* clean (110) surface of molybdenum, surface Mo atom (bonded to 10 Mo, and to I of the adsorbate; level with the adsorbate-free surface's top heavy atom; one of 2 alike) beside intact adsorbed HI, surface coverage 0.89 nm⁻²: RPBE ΔSCF on r2SCAN+rVV10 geometries (remark: its lab check passed, but had no case like this; at best metastable, as a reacted form is lower) Mo 3d5/2 binding energy (referenced to the Fermi level, calibrated to one measured line) 227.69 eV, Mo 3d5/2 binding energy shift relative to the substrate peak -0.21 eV